Calculated properties

r2SCAN predicts that Mg2Zn2CdSe4Te (Cm) (R3m order with 20% unlike pairs) has an energy difference ΔE with respect to the Cm arrangement having 47% dissimilar-atom pairs of 4.308 meV atom⁻¹.